Calculated properties

r2SCAN meta-GGA run on amorphous In-Ga-Zn oxide (In:Ga:Zn = 1:1:2), O atom (bonded to 2 In and 2 Zn; 3.49 Å from the defect) at interstitial H (charge -1; as H on metal; nearest metals Zn at 1.7 Å, Zn at 1.8 Å, Ga at 2.2 Å, Zn at 2.9 Å and Zn at 3.1 Å) (remark: such values missed their lab check; a learned potential made the glass; usually not the lowest form at this charge; includes a lasting rearrangement of the glass; the sign means little, as η is near 1) finished: oxygen-17 quadrupolar coupling C_Q = 2.89 MHz, asymmetry parameter η of the electric field gradient tensor = 0.96
transition-state theory on optB88-vdW//r2SCAN+rVV10 run on β-Si3N4(0001) surface with OH and NH densities of 6.0 and 6.0 nm⁻², respectively, reaction O-[C3H9Si]* + MoCl5 → O-MoCl4* + [C3H9Si]Cl at a full inhibitor layer of (dimethylamino)trimethylsilane (bound by SiMe3(NMe2) + H* → SiC3H9* + C2H7N; 2.0 per nm²), less one molecule per cell,, 1.50 nm² surface unit cell, gas-phase pressure of 10 Pa (remark: not checked against measurements; an unconfirmed saddle; the slab has a lower form; with estimated vibrations) finished: log10 k_fwd (k_fwd in s⁻¹, adsorbed reactant) at 400 °C = -10.5
HSE06+rVV10 on r2SCAN+rVV10 geometries run on one K atom on free-standing graphene with a 21.8° tilt boundary of pentagons and heptagons (remark: the same calculation in r2SCAN+rVV10 missed its lab check) finished: binding energy at the most stable site, relative to the free atom (positive = bound) = 1.85 eV, ΔETS for atom permeation, referenced to the gas-phase atom = 12.48 eV, relative energy of the deepest site (zero: adatom on pristine sheet) = -0.52 eV, ΔETS for passing through the sheet (ref. adatom on pristine sheet) = 13.81 eV
transition-state theory on ωB97M-V//r2SCAN+rVV10 run on a-SiO2 with an OH site density of 4.1 sites/nm², reaction O-H* + Si2Cl6 → O-Si(SiCl3)Cl2* + HCl at a full inhibitor layer of (dimethylamino)trimethylsilane (bound by SiMe3(NMe2) + H* → SiC3H9* + C2H7N; 2.8 per nm²), less one molecule per cell,, 1.45 nm² surface unit cell, gas-phase pressure of 10 Pa (remark: not checked against measurements; one patch of a glass that a learned potential made; the slab has a lower form; with estimated vibrations) finished: Arrhenius activation energy at 400 °C, relative to the adsorbed state = 1.23 eV, log10 k_fwd (k_fwd in s⁻¹, adsorbed reactant) at 400 °C = 2.5, log10 of the reverse rate constant in s⁻¹ at 400 °C = 3.9, log10 of the reaction probability at 400 °C = -10.6
B2GP-PLYP-D3(BJ)//ωB97X-D3(BJ) run on dissociative electron capture by gaseous CuFCl to give CuF⁻ and atomic chlorine (remark: not checked against measurements) finished: thermochemical threshold at 0 K = 1.11 eV
r2SCAN meta-GGA run on C11b MoSi2(110) / Si-terminated fluorite NiSi2(111) junction, bottom → top, 3:4 surface cells, ε_max = 1.5%, close-packed rows ∥ (remark: an idealized interface; a lower structure may exist) finished: interlayer spacing (between the lower MoSi2 and the upper NiSi2) = 2.01 Å, shortest Si-Si distance (between the lower MoSi2 and the upper NiSi2) = 2.38 Å, shortest Si–Ni bond length across the MoSi2(bottom)/NiSi2(top) interface = 2.33 Å, shortest Mo–Si bond length across the MoSi2(bottom)/NiSi2(top) interface = 2.45 Å, shortest Mo–Ni bond length across the MoSi2(bottom)/NiSi2(top) interface = 2.90 Å
ωB97X-D3(BJ) run on gaseous AlMePh, name: methyl(phenyl)aluminium finished: zero-point energy = 3.448 eV
PBE0-D3(BJ) run on gas-phase reaction BH2OC(CF3)(CHC(CF3)(O)) → BHOC(CF3)(CHC(CF3)(O)) + H (remark: not checked against measurements) finished: reaction enthalpy at 298 K = 172.7 kJ/mol, reaction entropy change, ΔSr, at 298 K and 1 bar = 105 J/(mol K)